DFT results

Compound & Space group & measured & Theory & Calculated band gap [eV] \\
\hline
orthorhombic Al2O5Yb2 & Pnma & - & DFT-r2SCAN & 0.05 \\
cubic hafnium oxide & - & HfO2 (monoclinic, P21/c): band gap = 5.7 eV & G0W0 with spin-orbit coupling & 5.82 \\
CoIr2S4 & Fd-3m & - & DFT-HSE06 & 1.44 \\
monoclinic Lu2O4 & C2/m & - & DFT-HSE06 & 5.93 \\
trigonal AlC2NSi2 & P3m1 & - & GW (G₀W₀@r²SCAN) & 2.88 \\
rhombohedral C4Hf3Si & R3m & - & DFT-r2SCAN & 0.00 \\
Cs3As4P3 & R3 & - & DD-r²SCANH with spin-orbit coupling & 2.06 \\
Hf3Ti7O20 & P2/c & - & DFT-HSE06 & 4.42 \\
orthorhombic MoSi4Ti & Cccm & - & DFT-PBEsol & 0.00 \\
α-lithium gallate & - & LiGaO2 (orthorhombic, Pna21): band gap = 5.6 eV & r²SCANh & 5.90 \\
tetragonal iron germanium sulfide & P-42m & Fe2GeS4 (Pnma): band gap = 1.36 eV (direct) & DFT-r2SCAN & 0.42 \\
tetragonal CdIn2P4Sn & I-4 & - & HSE06+D3 & 1.34 \\